| formula | symmetry | functional | result |
|---|---|---|---|
| Mn₂O₅P | Pnma, #62 | HSE06 | ion-clamped dielectric constant 3.71; n 1.93; Δn 0.226; reflectance R (hν < E_g) 0.100; electronic part of the polarisability (α_el) 10.7 Å³ per formula unit |
| NdHO | P4/nmm | r²SCAN | ion-clamped dielectric constant 4.59; ε_ionic 11.0; n 2.14; Δn 0.036; reflectance R (hν < E_g) 0.132; electronic part of the polarisability (α_el) 5.65 Å³ per formula unit |
| CoSb₂F₈ | C2/m, #12 | HSE06 | ion-clamped dielectric constant 2.41; n 1.55; Δn 0.088; reflectance R (hν < E_g) 0.047; electronic part of the polarisability (α_el) 13.9 Å³ per formula unit |
| HgK₄P₂ | R3̄m, #166 | HSE06 | ion-clamped dielectric constant 4.33; n 2.08; Δn 0.429; reflectance R (hν < E_g) 0.123; electronic part of the polarisability (α_el) 30.7 Å³ per formula unit |
| CdMgSi₂P₄ | I4̄, #82 | HSE06 | ion-clamped dielectric constant 8.22; n 2.87; Δn 0.015; reflectance R (hν < E_g) 0.233; electronic part of the polarisability (α_el) 28.4 Å³ per formula unit |
| Ta₂NiZn₂O₈ | C2/c, #15 | HSE06 | ion-clamped dielectric constant 4.28; n 2.07; Δn 0.065; reflectance R (hν < E_g) 0.121; electronic part of the polarisability (α_el) 18.0 Å³ per formula unit |
| ScAs₃O₉ | Cc, #9 | HSE06 | ion-clamped dielectric constant 2.85; n 1.69; Δn 0.027; reflectance R (hν < E_g) 0.066; electronic part of the polarisability (α_el) 17.5 Å³ per formula unit |
| SiAsSe₃ | R3̄, #148 | r2SCAN and r2SCAN+rVV10 | ion-clamped dielectric constant 8.34; ε_ionic 5.57; n 2.89; Δn 0.706; reflectance R (hν < E_g) 0.236; electronic part of the polarisability (α_el) 21.9 Å³ per formula unit |